Q: What does RPBE at r2SCAN's lattice give for a nearest-neighbor B_Al–Y_Al pair in AlN (Cs geometry, charge q = 0)?
A: The minimum B-N bond distance at the defect site is 1.480 angstrom.